| compound | symmetry | case | functional | remark | E_surf [J m⁻²] |
|---|---|---|---|---|---|
| tetragonal InRbTe2(110) surface | I4/mcm, No. 140 | - | r2SCAN+rVV10 | - | 0.30 |
| monoclinic Pt4Y3Ge6(014) surface | P2_1/m, No. 11 | - | r2SCAN meta-GGA | - | 1.10 |
| K4Nb3O10 | I4/mmm | (001) surface | r2SCAN meta-GGA | - | 0.22 |
| tetragonal CoFe4V(111) surface | P4/mmm, No. 123 | - | r2SCAN meta-GGA | - | 2.79 |
| orthorhombic Sr2Ge3(010) surface | Cmcm, No. 63 | - | r2SCAN meta-GGA | - | 0.40 |
| HgBeTe2 | I-42d | (103) surface | r2SCAN meta-GGA | - | 0.37 |
| HfTiSb | I4/mmm | (112) surface | r2SCAN meta-GGA | - | 1.44 |
| Hf3InN | Cmcm | (011) surface | r2SCAN meta-GGA | - | 1.83 |
| CaAg3Ga2 | P6/mmm | (21-32) surface | r2SCAN meta-GGA | - | 0.87 |
| A15 PtTi3(211) surface | - | - | r2SCAN meta-GGA | - | 2.18 |
| monoclinic Ti2Sc3N4(001) surface | C2/m, No. 12 | - | r2SCAN meta-GGA | - | 2.26 |
| CdSb2S4 | C2/m | (10-1) surface | r2SCAN meta-GGA | - | 0.15 |
| tetragonal BiNbTi2(210) surface | P4_2/mmc, No. 131 | - | r2SCAN meta-GGA | - | 1.44 |
| As2Se3 | C2/m | (101) surface | r2SCAN+rVV10 | - | 0.25 |
| Pt3GaB | R32 | (0001) surface | r2SCAN meta-GGA | - | 1.14 |
| orthorhombic GaSc3S(101) surface | Pnma, No. 62 | - | r2SCAN meta-GGA | perhaps lowered by a distortion | 1.20 |
| trigonal ScCa2O3(01-11) surface | P-3m1, No. 164 | - | r2SCAN+rVV10 | - | 1.11 |
| Ba8V7O22 | R-3m | (0001) surface | r2SCAN meta-GGA | - | 0.55 |
| Y3Co8Sn4 | P63mc | (10-10) surface | r2SCAN meta-GGA | - | 1.42 |
| tetragonal NiCoScSi3(114) surface | I4/mmm, No. 139 | no spin | r2SCAN meta-GGA | - | 1.76 |
| L12 TiCo3 | Pm-3m | (100) surface | r2SCAN meta-GGA | - | 2.45 |
| EuYSi4N7 | P63mc | (0001) surface | r2SCAN meta-GGA | may be polar | 1.63 |
| B2 GaRu(221) surface | - | - | r2SCAN meta-GGA | - | 2.15 |
| tetragonal Hf4ScN4(310) surface | I4/m, No. 87 | - | r2SCAN meta-GGA | - | 1.67 |